Calculated properties

Within r2SCAN+D3(BJ), the (101) surface of tetragonal copper aluminum selenide in P4₂/m, No. 84 (d_slab = 8.3 Å) is found to have a conduction band minimum below the vacuum level of 3.69 eV. The (100) surface of orthorhombic NbRhNi in Amm2, No. 38 (d_slab = 13.5 Å) was studied in MS0, where its density of electronic states g(E) within roughly 0.2 eV on either side of the Fermi level equals 0.640 states/eV per atom. A nanosheet of monoclinic ZrSeTe in P2₁/m, No. 11 (1 layer thick) was studied in r²SCAN (remark: doubtful: it includes the strain energy of another functional's geometry), where its formation energy per atom equals -1.30 eV/atom. Si substituting for P in Ag3PSe4 in P-43n (1 in 4) was studied in LAK (remark: doubtful: it includes the strain energy of another functional's geometry), where its ΔE_sub equals -0.84 eV.